Computed values

(0001) Mg2Hf2C surface (space group #164), slab: large | the study of adsorption in BEEF-vdW (on RPBE's structures) | BEEF-vdW error estimate for E_ads(H): 0.16 eV
(1 0 0) NbO-type rhenium mononitride surface, slab: large | the study of adsorption in BEEF-vdW (on RPBE's structures) | BEEF-vdW error estimate for E_ads(H): 0.06 eV | BEEF-vdW error estimate for E_ads(N): 0.18 eV | spread of the difference between the H* and N* binding energies across the BEEF-vdW ensemble: 0.14 eV
(1 0 0) Cu11Au7Si2 surface (space group #12), slab: large | the study of adsorption in BEEF-vdW (on RPBE's structures) | BEEF-vdW error estimate for E_ads(H): 0.11 eV | BEEF-vdW error estimate for E_ads(O): 0.25 eV | spread of the difference between the H* and O* binding energies across the BEEF-vdW ensemble: 0.17 eV
Hf5S8 (space group R-3m), (0001) surface, slab: large | the study of adsorption in BEEF-vdW (on RPBE's structures) | BEEF-vdW error estimate for E_ads(H): 0.12 eV
(0 1 0) ScTa2C3 surface (space group #71), slab: large | the study of adsorption in BEEF-vdW (on RPBE's structures) | BEEF-vdW error estimate for E_ads(H): 0.08 eV
(1 3 1) Hf6C5H surface (space group #12) | the study of adsorption in BEEF-vdW (on RPBE's structures) | BEEF-vdW error estimate for E_ads(H): 0.14 eV | BEEF-vdW error estimate for E_ads(S): 0.27 eV | spread of the difference between the H* and S* binding energies across the BEEF-vdW ensemble: 0.17 eV
Mg3Ni2 (space group P42/mnm), (101) surface | the study of adsorption in BEEF-vdW (on RPBE's structures) | BEEF-vdW error estimate for E_ads(H): 0.07 eV
D024 TiPt3 (space group P63/mmc), (0001) surface, slab: large | the study of adsorption in BEEF-vdW (on RPBE's structures) | BEEF-vdW error estimate for E_ads(H): 0.12 eV | BEEF-vdW uncertainty in the adsorption energy of CO: 0.27 eV | BEEF-vdW ensemble spread of the difference between the H* and CO* binding energies: 0.17 eV
(2 1 0) Pt2B surface (space group #205), slab: large | the study of adsorption in BEEF-vdW (on RPBE's structures) | BEEF-vdW error estimate for E_ads(H): 0.09 eV | BEEF-vdW error estimate for E_ads(S): 0.20 eV | spread of the difference between the H* and S* binding energies across the BEEF-vdW ensemble: 0.18 eV
(0 0 1) K3Ir6Ge5Si surface (space group #44), slab: large | the study of adsorption in BEEF-vdW (on RPBE's structures) | BEEF-vdW error estimate for E_ads(H): 0.11 eV | BEEF-vdW uncertainty in the adsorption energy of CO: 0.17 eV | BEEF-vdW ensemble spread of the difference between the H* and CO* binding energies: 0.18 eV
(0 0 1) La2PrInSbAs2 surface (space group #129), slab: large | the study of adsorption in BEEF-vdW (on RPBE's structures) | BEEF-vdW error estimate for E_ads(H): 0.09 eV | BEEF-vdW uncertainty in the adsorption energy of CO: 0.16 eV | BEEF-vdW ensemble spread of the difference between the H* and CO* binding energies: 0.14 eV
(0 0 1) IrPd14Ge5Te6 surface (space group #8), slab: large | the study of adsorption in BEEF-vdW (on RPBE's structures) | BEEF-vdW error estimate for E_ads(H): 0.09 eV | BEEF-vdW error estimate for E_ads(S): 0.17 eV | spread of the difference between the H* and S* binding energies across the BEEF-vdW ensemble: 0.21 eV
Hf3PdSb7 (space group Pnma), (100) surface | the study of adsorption in BEEF-vdW (on RPBE's structures) | BEEF-vdW error estimate for E_ads(H): 0.08 eV | BEEF-vdW error estimate for E_ads(N): 0.39 eV | spread of the difference between the H* and N* binding energies across the BEEF-vdW ensemble: 0.33 eV
(3 1 0) Ti5C4N surface (space group #87), slab: large | the study of adsorption in BEEF-vdW (on RPBE's structures) | BEEF-vdW error estimate for E_ads(H): 0.11 eV
YRh2 (space group Fd-3m), (111) surface, slab: large | the study of adsorption in BEEF-vdW (on RPBE's structures) | BEEF-vdW error estimate for E_ads(H): 0.08 eV | BEEF-vdW uncertainty in the adsorption energy of CH3: 0.13 eV | BEEF-vdW ensemble spread of the difference between the H* and CH3* binding energies: 0.06 eV
(1 1 3) NbGaGe surface (space group #43), slab: large | the study of adsorption in BEEF-vdW (on RPBE's structures) | BEEF-vdW error estimate for E_ads(H): 0.08 eV | BEEF-vdW error estimate for E_ads(N): 0.20 eV | spread of the difference between the H* and N* binding energies across the BEEF-vdW ensemble: 0.19 eV